DFT results

eulytine (bismuth orthosilicate) by r2SCAN -> wavenumber shift per unit pressure of the highest-lying mode 4.3 cm-1/GPa, Grüneisen parameter of the highest-frequency mode 0.28, smallest Gruneisen parameter of phonon modes at 50 cm-1 and above -0.5, bulk modulus (K) 65 GPa
trigonal cesium hexachlorocerate(IV) [P-3m1] by r2SCAN+rVV10 -> wavenumber shift per unit pressure of the highest-lying mode 9.4 cm-1/GPa, Grüneisen parameter of the highest-frequency mode 0.58, smallest Gruneisen parameter of phonon modes at 50 cm-1 and above 0.4, bulk modulus (K) 18 GPa
natrotantite (Na2O11Ta4) by r2SCAN -> wavenumber shift per unit pressure of the highest-lying mode 4.3 cm-1/GPa, Grüneisen parameter of the highest-frequency mode 0.80, smallest Gruneisen parameter of phonon modes at 50 cm-1 and above -2.6, bulk modulus (K) 166 GPa
tetragonal CuHfSi2 [P4/nmm] by r2SCAN -> wavenumber shift per unit pressure of the highest-lying mode 4.0 cm-1/GPa, Grüneisen parameter of the highest-frequency mode 1.59, smallest Gruneisen parameter of phonon modes at 50 cm-1 and above 1.12, bulk modulus (K) 141 GPa
Ni7Pt [Fm-3m] by r2SCAN -> wavenumber shift per unit pressure of the highest-lying mode 3.2 cm-1/GPa, Grüneisen parameter of the highest-frequency mode 2.32, smallest Gruneisen parameter of phonon modes at 50 cm-1 and above 1.4, bulk modulus (K) 214 GPa
Zr6Ni16Ge7 [Fm-3m] by r2SCAN -> wavenumber shift per unit pressure of the highest-lying mode 3.4 cm-1/GPa, Grüneisen parameter of the highest-frequency mode 2.09, smallest Gruneisen parameter of phonon modes at 50 cm-1 and above 1.6, bulk modulus (K) 189 GPa
rhombohedral Ag2O11Ta4 [R-3c] by r2SCAN -> wavenumber shift per unit pressure of the highest-lying mode 5.2 cm-1/GPa, Grüneisen parameter of the highest-frequency mode 1.11, smallest Gruneisen parameter of phonon modes at 50 cm-1 and above -2.8, bulk modulus (K) 187 GPa
tetragonal Ge2Ir2Sr [I4/mmm] by r2SCAN -> wavenumber shift per unit pressure of the highest-lying mode 3.7 cm-1/GPa, Grüneisen parameter of the highest-frequency mode 1.48, smallest Gruneisen parameter of phonon modes at 50 cm-1 and above 0.94, bulk modulus (K) 97 GPa
Heusler Co2SnZr by r2SCAN -> wavenumber shift per unit pressure of the highest-lying mode 2.6 cm-1/GPa, Grüneisen parameter of the highest-frequency mode 1.97, smallest Gruneisen parameter of phonon modes at 50 cm-1 and above 1.89, bulk modulus (K) 161 GPa
YCuAl [P-62m] by r2SCAN -> wavenumber shift per unit pressure of the highest-lying mode 5.2 cm-1/GPa, Grüneisen parameter of the highest-frequency mode 1.61, smallest Gruneisen parameter of phonon modes at 50 cm-1 and above 1.2, bulk modulus (K) 88 GPa
tetragonal La2O5Se2Zr2 [I4/mmm] by r2SCAN -> wavenumber shift per unit pressure of the highest-lying mode 8.1 cm-1/GPa, Grüneisen parameter of the highest-frequency mode 1.07, smallest Gruneisen parameter of phonon modes at 50 cm-1 and above -1.93, bulk modulus (K) 109 GPa
CdI2-type hafnium ditelluride by r2SCAN+rVV10 -> wavenumber shift per unit pressure of the highest-lying mode 3.6 cm-1/GPa, Grüneisen parameter of the highest-frequency mode 0.49, smallest Gruneisen parameter of phonon modes at 50 cm-1 and above 0.4, bulk modulus (K) 25 GPa
NaCoF3 [Cmcm] by r2SCAN+U -> wavenumber shift per unit pressure of the highest-lying mode 7.7 cm-1/GPa, Grüneisen parameter of the highest-frequency mode 1.14, smallest Gruneisen parameter of phonon modes at 50 cm-1 and above 0.18, bulk modulus (K) 70 GPa
cubic ordered InAs0.75P0.25 [P-43m] by r2SCAN+rVV10 -> wavenumber shift per unit pressure of the highest-lying mode 6.8 cm-1/GPa, Grüneisen parameter of the highest-frequency mode 1.42, smallest Gruneisen parameter of phonon modes at 50 cm-1 and above -2.2, bulk modulus (K) 63 GPa
Y2Ni2O7 [Fd-3m] by r2SCAN+U -> wavenumber shift per unit pressure of the highest-lying mode 5.4 cm-1/GPa, Grüneisen parameter of the highest-frequency mode 1.76, smallest Gruneisen parameter of phonon modes at 50 cm-1 and above 0.39, bulk modulus (K) 207 GPa
ZnAlSbTe [R3m] by r2SCAN+rVV10 -> wavenumber shift per unit pressure of the highest-lying mode 7.1 cm-1/GPa, Grüneisen parameter of the highest-frequency mode 1.18, smallest Gruneisen parameter of phonon modes at 50 cm-1 and above 0.9, bulk modulus (K) 54 GPa